DFT results

crystal & system & functional & calculated smallest valence-to-conduction band gap at the same k-point [eV] \\
\hline
ZrSe3 & 2D form & r2SCAN & 0.876 \\